At the DFT-PBEsol level, Sc₂AlN₃ in C2/m, no. 12 (ordered, space group C2/m, 39% unlike pairs) shows a volume of 10.3 Å³/atom.
According to DFT-PBE, Fe₂CoPt in Immm, no. 71 has a volume of 12.8 Å³/atom.
At the DFT-PBE level, Hf₃Nb₅C₂N₆ in Amm2, no. 38 ((001) in-plane biaxial strain of -1%) shows a volume of 11.2 Å³/atom.
According to MACE-MPA-0 (machine-learned potential), BaSrHfSnO₆ in P4₂/mmc, no. 131 has a volume of 14.4 Å³/atom.
At the PET-MAD-S 1.6 (machine-learned potential) level, B3AlN4 in P3m1 shows a volume of 7.0 Å³/atom.
At the SevenNet-l3i5 (machine-learned potential) level, ordered In₀.₅Al₀.₅ in R-3m, no. 166 (pressure: 8 GPa) shows a volume of 19.6 Å³/atom.
According to PBE+D3(BJ), ordered HfS₀.₄Se₁.₆ in P3m1, no. 156 has a volume of 23.7 Å³/atom.
According to DFT-PBEsol, Al₃AsSb₂ in P3m1, no. 156 has a volume of 27.1 Å³/atom.
At the DFT-r2SCAN level, iron palladium in R-3m, no. 166 shows a volume of 13.8 Å³/atom.
At the DFT-PBEsol level, SrBiNO₂ in I4/mcm, no. 140 shows a volume of 14.9 Å³/atom.
At the PBE+D3(BJ) level, MgCd₂ZnSe₄ in Amm2, no. 38 shows a volume of 27.0 Å³/atom.
At the vdW-DF-cx level, In₅N₂P₃ in Imm2, no. 44 (uniaxially strained by -1.5% along [100]) shows a volume of 21.4 Å³/atom.
At the DFT-PBEsol level, Cs2AgBiIBr5 in I4mm (at 6 GPa) shows a volume of 31.1 Å³/atom.
At the DFT-PBEsol level, TiMoSeS in P3m1, no. 156 (uniaxially strained by -1.5% along [11-20]) shows a volume of 15.1 Å³/atom.
According to PET-OMat-S (machine-learned potential), Mn3Fe3GaBi in P-6m2 (-3% uniaxial strain along [0001]) has a volume of 13.4 Å³/atom.
According to MACE-MPA-0 (machine-learned potential), KLaHfTiO₆ in Pmm2, no. 25 ((100) in-plane biaxial strain of -1.2%) has a volume of 13.1 Å³/atom.